Task: estimate the r2SCAN + transition-state theory with a kT/h prefactor result for a regular O atom near the interface of nitrided SiO2 on the polar faces of 4H-SiC (0.6 Å into the amorphous SiO2 from interface 2, the C face, (000-1), of 4H-SiC against nitrided SiO2, total charge +1, reaction: H in a bond of the channel → H on the interface's O) (remark: one path at one site in one model; not checked against measurements).
Answer: log₁₀ of the forward reaction rate (s⁻¹) including zero-point energy at 125 °C -2.6, log₁₀ of the forward reaction rate (s⁻¹) including zero-point energy at 400 °C 4.0, base-10 logarithm of the reverse rate constant (s⁻¹) including zero-point energy at 125 °C -13.7 and base-10 logarithm of the reverse rate constant (s⁻¹) including zero-point energy at 400 °C -2.6